Computed values

TiRuP in P-62m, hexagonal; r²SCAN; net spin moment: 0.00 μ_B/atom
AgTaWO6 in Imm2; r²SCAN; net spin moment: 0.00 μ_B/atom
TiRuTe in F-43m; r²SCAN; net spin moment: 0.00 μ_B/atom
NaCu3O2 in Ibam; r²SCAN; net spin moment: 0.00 μ_B/atom